{"formula": "monoclinic SrRuP₂O₈", "sg": "C2/m, #12", "case": "Si replacing P, 1 out of 6", "xc": "PBEsol", "DOS near EF (about ±0.4 eV) [states/eV per atom]": 0.229, "spin polarization near EF [%]": -55.65, "M_tot per cell [μ_B]": 6.992, "maximum spin magnetic moment on a single atom [μ_B]": 1.304}
{"formula": "trigonal RhZn₁₅", "sg": "P312, #149", "case": "neutral Zn vacancy (site 2 of 5), simulation box of 48 atoms", "xc": "EV93", "DOS near EF (about ±0.4 eV) [states/eV per atom]": 0.262}